1. LaMg₂AuGe (I4mm): r2SCAN meta-GGA average QTAIM charge of La 1.55 e, average QTAIM charge of Mg 1.49 e, average QTAIM charge of Au -2.48 e, average QTAIM charge of Ge -2.05 e
2. LaRhPdAu (Pmmm): r2SCAN meta-GGA average QTAIM charge of La 1.45 e, average QTAIM charge of Rh -0.49 e, average QTAIM charge of Pd -0.38 e, average QTAIM charge of Au -0.58 e
3. CoGa (P2₁): r2SCAN meta-GGA average QTAIM charge of Co -0.22 e, average QTAIM charge of Ga 0.22 e
4. Mg₂TiRh₅B₂ (P4/mbm): r2SCAN meta-GGA average QTAIM charge of Mg 1.63 e, average QTAIM charge of Ti 1.46 e, average QTAIM charge of Rh -0.92 e, average QTAIM charge of B -0.05 e
5. Cs₂Pt(CO₃)₂ (C2/m): r2SCAN meta-GGA average QTAIM charge of Cs 0.90 e, average QTAIM charge of Pt 0.91 e, average QTAIM charge of C 2.32 e, average QTAIM charge of O -1.23 e
6. Cu₂ZnO₃ (Pmmn): r²SCAN+U average QTAIM charge of Cu 1.15 e, average QTAIM charge of Zn 1.34 e, average QTAIM charge of O -1.21 e
7. LiHo3Ge2O8F2 (C2/c): r2SCAN meta-GGA average QTAIM charge of Li 0.91 e, average QTAIM charge of Ho 2.28 e, average QTAIM charge of Ge 2.42 e, average QTAIM charge of O -1.37 e, average QTAIM charge of F -0.82 e
8. Hf₅MoFe₄ (P4/mmm): r2SCAN meta-GGA average QTAIM charge of Hf 1.21 e, average QTAIM charge of Mo -1.07 e, average QTAIM charge of Fe -1.25 e
9. LaIr₂Zn₃ (P6/mmm): r2SCAN meta-GGA average QTAIM charge of La 1.58 e, average QTAIM charge of Ir -1.14 e, average QTAIM charge of Zn 0.23 e
10. Fr₃InAs₂ (Ibam): r²SCAN+rVV10 average QTAIM charge of Fr 0.68 e, average QTAIM charge of In 0.63 e, average QTAIM charge of As -1.33 e
11. TiNi6Zn (P4/mmm): r2SCAN meta-GGA average QTAIM charge of Ti 1.44 e, average QTAIM charge of Ni -0.30 e, average QTAIM charge of Zn 0.33 e
12. Y3Rh2IrZn3 (P-62m): r2SCAN meta-GGA average QTAIM charge of Y 1.66 e, average QTAIM charge of Rh -1.65 e, average QTAIM charge of Ir -1.60 e, average QTAIM charge of Zn -0.03 e